{"compound": "amorphous SiOCN containing 11 atomic percent hydrogen (modeled as Si40O40N18C10H14)", "system": "reaction Si-N + H2O → Si-OH + H-N of one molecule with one Si-N bond, at one 1.75 Å bond picked for a low product, with the attacked Si bonded to 2 O and 2 N, and the leaving N to 3 Si at angles of 125° and 126° to the bond, in the product", "method": "r²SCAN+rVV10", "remark": "the glass is a bond-switching model", "r(Si_attacked–N_leaving) [Å]": 3.38, "internuclear distance r between the attacked silicon and the oxygen of the attacking molecule [Å]": 1.59, "distance of the transferred hydrogen atom from the molecule's oxygen atom [Å]": 3.26, "distance between the leaving N and the transferred H [Å]": 1.01}
{"compound": "silicon-rich amorphous SiN:H containing 13 at.% hydrogen (modeled as Si52N56H16)", "system": "reaction Si-N + H2 → Si-H + H-N of one molecule with one Si-N bond, at one 1.79 Å bond picked for a low product, with the attacked Si bonded to 3 N and 1 Si, and the leaving N to 3 Si at angles of 111° and 128° to the bond, with the molecule beside it, before it reacts", "method": "r²SCAN+rVV10", "remark": "the glass is a bond-switching model", "r(Si_attacked–N_leaving) [Å]": 1.79, "distance from the molecule-derived attacking H to the attacked Si site [Å]": 3.07, "H···H distance (attacking atom of the molecule to transferred atom) [Å]": 0.74, "distance between the leaving N and the transferred H [Å]": 2.38}
{"compound": "non-crystalline Si2N2O", "system": "reaction Si-N + HF → Si-F + H-N of one molecule with one Si-N bond, at one 1.73 Å bond picked for a low transition state, with the attacked Si bonded to 3 O and 1 N, and the leaving N to 3 Si at angles of 116° and 123° to the bond, in the product", "method": "r²SCAN+rVV10", "remark": "a learned potential made the glass; the attacked bond doesn't fully break", "r(Si_attacked–N_leaving) [Å]": 1.93, "internuclear distance r between the attacked silicon and the fluorine of the attacking molecule [Å]": 1.70, "distance of the transferred hydrogen atom from the molecule's fluorine atom [Å]": 2.06, "distance between the leaving N and the transferred H [Å]": 1.03}
{"compound": "non-crystalline Hf2Si2O5N2", "system": "reaction Si-N + H2O → Si-OH + H-N of one molecule with one Si-N bond, at one 1.69 Å bond picked for a low transition state, with the attacked Si bonded to 3 O and 1 N, and the leaving N to 1 Si and 3 Hf at angles of 95°, 97° and 138° to the bond, in the product", "method": "r²SCAN+rVV10", "remark": "a learned potential made the glass; other bonds change too; the attacked bond doesn't fully break", "r(Si_attacked–N_leaving) [Å]": 1.76, "internuclear distance r between the attacked silicon and the oxygen of the attacking molecule [Å]": 1.78, "distance of the transferred hydrogen atom from the molecule's oxygen atom [Å]": 2.42, "distance between the leaving N and the transferred H [Å]": 1.04}
{"compound": "non-crystalline Si3N4", "system": "reaction Si-N + H2 → Si-H + H-N of one molecule with one Si-N bond, in the reaction product formed at one typical 1.75 Å bond, where the attacked Si had 4 N ligands and the departing N bound 3 Si at 113° and 123° to that bond", "method": "r²SCAN+rVV10", "remark": "a learned potential made the glass; the attacked bond doesn't fully break", "r(Si_attacked–N_leaving) [Å]": 1.94, "distance from the molecule-derived attacking H to the attacked Si site [Å]": 1.56, "H···H distance (attacking atom of the molecule to transferred atom) [Å]": 2.26, "distance between the leaving N and the transferred H [Å]": 1.04}
{"compound": "amorphous silicon nitride with 20 at.% incorporated H (SiN:H, simulated as Si44N62H26)", "system": "reaction Si-N + NH3 → Si-NH2 + H-N of one molecule with one Si-N bond, in the reaction product formed at one typical 1.72 Å bond, where the attacked Si had 4 N ligands and the departing N bound 3 Si at 123° and 147° to that bond", "method": "r²SCAN+rVV10", "remark": "the glass is a bond-switching model; other bonds change too; the attacked bond doesn't fully break", "r(Si_attacked–N_leaving) [Å]": 1.86, "internuclear distance r between the attacked silicon and the nitrogen of the attacking molecule [Å]": 1.97, "distance of the transferred hydrogen atom from the molecule's nitrogen atom [Å]": 2.44, "distance between the leaving N and the transferred H [Å]": 1.04}
{"compound": "amorphous SiBCN with 8% H (modelled as Si28B24N54C8H10)", "system": "reaction Si-N + H2 → Si-H + H-N of one molecule with one Si-N bond, at one 1.77 Å bond picked as typical, with the attacked Si bonded to 4 N, and the leaving N to 1 B and 2 Si at angles of 110° and 130° to the bond, in the product", "method": "r²SCAN+rVV10", "remark": "the glass is a bond-switching model; other bonds change too; the attacked bond doesn't fully break", "r(Si_attacked–N_leaving) [Å]": 2.04, "distance from the molecule-derived attacking H to the attacked Si site [Å]": 1.60, "H···H distance (attacking atom of the molecule to transferred atom) [Å]": 3.05, "distance between the leaving N and the transferred H [Å]": 1.03}
{"compound": "non-crystalline Si4O5N2", "system": "reaction Si-N + H2O → Si-OH + H-N of one molecule with one Si-N bond, at one 1.75 Å bond picked for a low transition state, with the attacked Si bonded to 2 O and 2 N, and the leaving N to 3 Si at angles of 115° and 129° to the bond, with the molecule beside it, before it reacts", "method": "r²SCAN+rVV10", "remark": "a learned potential made the glass", "r(Si_attacked–N_leaving) [Å]": 1.79, "internuclear distance r between the attacked silicon and the oxygen of the attacking molecule [Å]": 2.05, "distance of the transferred hydrogen atom from the molecule's oxygen atom [Å]": 0.97, "distance between the leaving N and the transferred H [Å]": 2.39}
{"compound": "a-SiCN:H (39 at.% H, Si36N22C28H54)", "system": "reaction Si-N + HCl → Si-Cl + H-N of one molecule with one Si-N bond, at one 1.79 Å bond picked for a low product and as typical, with the attacked Si bonded to 4 N, and the leaving N to 3 Si at angles of 112° and 127° to the bond, in the product", "method": "r²SCAN+rVV10", "remark": "the glass is a bond-switching model", "r(Si_attacked–N_leaving) [Å]": 3.32, "internuclear distance r between the attacked silicon and the chlorine of the attacking molecule [Å]": 2.10, "distance of the transferred hydrogen atom from the molecule's chlorine atom [Å]": 4.36, "distance between the leaving N and the transferred H [Å]": 1.01}